Formula  System  Theory  Remark  Result
the second transition state in the aqueous oxidation of the Si-H bond of SiH(GeH3)2-H (a cluster model of SiGe) by H2O2 with F⁻  3 further explicit waters, etchant at 1 mol/L, its parts already together, multistep oxidation; at this point: H-O forms, Si-H breaks, O-O breaks and H transfer  ωB97M-V/SMD//B3LYP-D4  -  Wiberg bond order (WBO) of the silicon–hydrogen bond to the leaving group 0.65; IAO partial charge of the central Si 0.61 e; IAO charge on the leaving H -0.11 e
transition state in the aqueous cleavage of the Si-H bond of Si(OSiH3)(SiH3)2-H (a cluster model of silicon's native oxide) by acid hydrolysis with H3O⁺  3 further explicit waters, etchant at 1 mol/L, direct path with no adduct; at this point: Si-O forms, Si-H breaks and 3 H transfers  ωB97M-V/SMD//B3LYP-D4  a structure keeps a stray imaginary mode  Wiberg bond order (WBO) of the silicon–hydrogen bond to the leaving group 0.37; IAO partial charge of the central Si 0.84 e; IAO charge on the leaving H -0.24 e; Wiberg bond order of the Si–O bond being formed 0.37
the first transition state in the aqueous cleavage of the Si-H bond of Si(OSiH3)2(SiH3)-H (a cluster model of silicon's native oxide) by HF with H3O⁺  3 further explicit waters, etchant at 1 mol/L, its parts already together, associative path; at this point: Si-F forms and 2 H transfers  ωB97M-V/SMD//B3LYP-D4  -  Wiberg bond order (WBO) of the silicon–hydrogen bond to the leaving group 0.86; IAO partial charge of the central Si 1.20 e; IAO charge on the leaving H -0.19 e; Wiberg bond order of the Si–F bond being formed 0.24